α-quartz GeO2 [P3121], Al on Ge's site, charge 0, spin 1/2, about C1 symmetry, nucleus: Ge with 4 O at 1.73 to 1.75 Å, 3.71 Å from the atom with the most spin | r2SCAN on HSE06 geometries (remark: HSE06, which gave the structure, may spread the hole too far) | e²qQ/h of ⁷³Ge -12.8 MHz | spin density integrated over the atom's Voronoi cell 0.000 electrons